| compound | space group | theory | result |
|---|---|---|---|
| Cu5O2(SeO3)2Cl2 | P-1, #2 | r2SCAN | mass per unit volume 4.60 g cm⁻³; energy above the lowest-energy combination of other phases -11 meV/atom; cohesive energy per atom 3.72 eV atom⁻¹ |
| Na2GeTeO6 | P21/c | r2SCAN | mass per unit volume 5.50 g cm⁻³; cohesive energy per atom 4.11 eV atom⁻¹ |